Crystal; Case; Theory; Remark; Eb/n relative to isolated adatoms (positive = attractive) [eV]; Dissociation energy for loss of one atom as an isolated adatom [eV]; Energy per atom relative to the bulk metal [eV]; Binding energy per atom relative to free atoms (positive = bound) [eV]; E_4 + E_2 − EN (adsorbed clusters, N the total number of atoms) [eV]; E_3 + E_3 − EN (adsorbed clusters, N the total number of atoms) [eV]
Ru_6 on NH-terminated TiN(111), NH filling every site of the next N layer; lowest-lying isomer found, unreacted with the support; RPBE; "the same calculation in r2SCAN+rVV10 missed its lab check; rests on an intact structure that is metastable against reacting with the surface; an idealized termination"; 1.03; 2.12; 2.47; 3.50; 3.56; 3.96